- Ba$_{6}$Mg$_{7}$ (space group R$\bar{3}$m), $\mathrm{In_{Mg}}$ (3-fold site), 1 of 14 replaced: r²SCAN a-axis lattice constant 6.805 Å, cell length c 37.80 Å, average distance from the dopant site to its 3 nearest neighbors 3.194 Å, ΔV$_{atom}$/V$_{atom}$ -1.013 %
- Pd$_{6}$Ag$_{2}$B (space group Fm$\bar{3}$m): r²SCAN a-axis lattice constant 8.095 Å